Crystal & System & Functional & Gallium–nitrogen separation along the bond to the leaving group [angstrom] \\
\hline
intermediate minimum on the reaction profile for Ga–N scission by the F⁻ anion in the water-solvated GaN model cluster Ga(NH2)2(NH3)-NHGa(NH2)2(NH3) & 3 further explicit waters, etchant at 1 mol/L, a path on which the metal first binds the new group; at this point: with the bond whole and a new group other than water on the metal & B3LYP-D4/C-PCM & 2.094 \\
aqueous Ga(OH)F(H2O)-NHGa(OH)2(H2O) & before any attack on the bond shown by the dash & B3LYP-D4/C-PCM & 1.970 \\